Simulation summary

With PBEsol, we obtain for a Mo-on-Nb substitution (MoNb) (site 2 of 2) in Ti2Si3Nb2C7 [Cm] (1 out of 6) a density of states within about 0.4 eV of the Fermi level of 0.320 states/eV per atom.

Calculations on a neutral Cu-site vacancy (VCu) (next to 4 Cu and 8 Rh) in Rh4Cu5 [I4/mmm] (27-atom supercell) with HSE03 yield a density of states within about 0.4 eV of the Fermi level of 0.789 states/eV per atom.